compound	method	electron barrier from the first layer into the second [eV]	hole barrier from the first layer into the second [eV]	computed first layer's gap [eV]	computed second layer's gap [eV]
junction between Si0.375Ge0.625 and Si0.875Sn0.125 on a (001) Si substrate	HSE06 with spin–orbit coupling	-0.258	0.165	0.693	0.600